| Formula | Space group | Theory | Magnetization M [μB/atom] |
|---|---|---|---|
| Bi$_{2}$CrMoO$_{6}$ | R3 | r2SCAN meta-GGA | 0.0 |
| AlCrO$_{3}$ | P321 | r2SCAN+U | 0.0 |